Task: estimate the DFT (PBEsol) result for Fe5Sn (10-10) [P-3m1] (14.2 Å film).
Answer: surface energy 2.4 J/m²

Q: What does DFT (PBEsol) give for MgSnP (100) [P4/nmm] (17.5 Å film)?
A: The surface energy is 0.5 J/m².

Q: What does MACE-MPA-0 (machine-learned potential) give for CrCo3 (0001) [P6_3/mmc] (5.9 Å film)?
A: The surface energy is 2.3 J/m².

Task: estimate the r²SCAN+rVV10 result for TaCrGaC (11-20) [P-3m1] (6.0 Å film) (remark: doubtful: it includes the strain energy of another functional's geometry).
Answer: surface energy 2.5 J/m²

Task: estimate the r2SCAN meta-GGA result for the (101) facet of VO2 (vanadium dioxide) [I4/m] (8.1 Å film).
Answer: surface energy 0.8 J/m²

Q: What does SevenNet-0 (machine-learned potential) give for Hf2Zr3C5 (100) [C2/m] (14.2 Å film)?
A: The surface energy is 3.5 J/m².

Task: estimate the HSE06 hybrid DFT result for Zr3SiO (100) [Cmcm] (3.5 Å film) (remark: doubtful: it includes the strain energy of another functional's geometry).
Answer: surface energy 1.8 J/m²

Task: estimate the HSE12 result for Y3Sc2InN6 (100) [C2/m] (10.0 Å film) (remark: doubtful: it includes the strain energy of another functional's geometry).
Answer: surface energy 2.5 J/m²

Q: What does r²SCAN+rVV10 give for ZrCoC (10-10) [P-62m] (15.4 Å film)?
A: The surface energy is 2.6 J/m².

Task: estimate the HSE06 hybrid DFT result for fluorite protactinium dioxide (110) (5.7 Å film) (remark: doubtful: it includes the strain energy of another functional's geometry).
Answer: surface energy 1.4 J/m²

Q: What does HSE06 hybrid DFT give for ZrCu2Ga (10-10) [P6_3/mmc] (7.2 Å film) (remark: doubtful: it includes the strain energy of another functional's geometry)?
A: The surface energy is 2.1 J/m².

Task: estimate the sX-LDA result for the (001) facet of Li2O (lithium oxide) [P4_2/mnm] (10.7 Å film) (remark: doubtful: it includes the strain energy of another functional's geometry).
Answer: surface energy 1.4 J/m²

Q: What does r2SCAN meta-GGA give for Pt8In (100) [I4/mmm] (4.2 Å film)?
A: The surface energy is 2.2 J/m².

Q: What does HSE06 hybrid DFT give for Hf2RuGe2 (100) [P4/mbm] (9.6 Å film) (remark: doubtful: it includes the strain energy of another functional's geometry)?
A: The surface energy is 2.1 J/m².

Q: What does r²SCAN+SOC give for TaPd (110) [P4/mmm] (7.9 Å film)?
A: The surface energy is 2.6 J/m².

Q: What does r2SCAN meta-GGA give for Ti2Co (101) [I4/mmm] (11.3 Å film) (remark: doubtful: it includes the strain energy of another functional's geometry)?
A: The surface energy is 2.5 J/m².

Q: What does r2SCAN meta-GGA give for Ti4CrGe3 (101) [I4/mcm] (6.6 Å film) (remark: doubtful)?
A: The surface energy is 1.7 J/m².

Task: estimate the PET-MAD-S 1.6 (machine-learned potential) result for SrIn2I4 (100) [C2/m] (12.2 Å film).
Answer: surface energy 0.1 J/m²

Task: estimate the HISS result for Fe2PtPd (110) [P4/mmm] (3.8 Å film) (remark: doubtful: it includes the strain energy of another functional's geometry).
Answer: surface energy 1.7 J/m²

Q: What does DFT (PBEsol) give for the (010) surface of RbNa4I5 [C2/m] (6.9 Å film)?
A: The surface energy is 0.2 J/m².

Q: What does DFT (PBEsol) give for Cu2Si (10-10) [P-62m] (21.9 Å film)?
A: The surface energy is 1.3 J/m².

Task: estimate the DFT-LDA result for Ti2Cr2C3 (001) [C2/m] (9.6 Å film) (remark: doubtful: it includes the strain energy of another functional's geometry).
Answer: surface energy 3.0 J/m²

Q: What does HSE06 hybrid DFT give for K2NaCdF6 (100) [I4/m] (6.0 Å film) (remark: doubtful: it includes the strain energy of another functional's geometry)?
A: The surface energy is 0.3 J/m².

Task: estimate the DFT (PBEsol) result for Zr2InAl (110) [Pmmm] (10.0 Å film).
Answer: surface energy 1.5 J/m²

Q: What does optPBE-vdW give for the (100) surface of YNi4Sb2 [P42/mnm] (7.4 Å film) (remark: doubtful: it includes the strain energy of another functional's geometry)?
A: The surface energy is 1.3 J/m².

Task: estimate the r2SCAN meta-GGA result for Sc2In3 (100) [P4/m] (3.5 Å film).
Answer: surface energy 1.1 J/m²

Task: estimate the HSE06 hybrid DFT result for the (100) surface of Ba2Cu2O3 [C2/m] (19.4 Å film).
Answer: surface energy 0.5 J/m²

Task: estimate the DFT (PBEsol) result for MnNi2Zn (110) [Fm-3m] (6.0 Å film).
Answer: surface energy 2.0 J/m²

Task: estimate the DFT-LDA result for Cu5Zn2Al (100) [I4/mmm] (5.6 Å film) (remark: doubtful: it includes the strain energy of another functional's geometry).
Answer: surface energy 2.2 J/m²

Task: estimate the HSE06 hybrid DFT result for Zr3Ta2C5 (100) [C2/m] (14.0 Å film) (remark: doubtful: it includes the strain energy of another functional's geometry).
Answer: surface energy 4.4 J/m²

Q: What does DFT (PBEsol) give for the (11-20) surface of In5AsSb4 [R-3m] (8.4 Å film)?
A: The surface energy is 0.5 J/m².

Q: What does MACE-MPA-0 (machine-learned potential) give for hexagonal zirconium monoxide (10-10) (12.1 Å film)?
A: The surface energy is 0.8 J/m².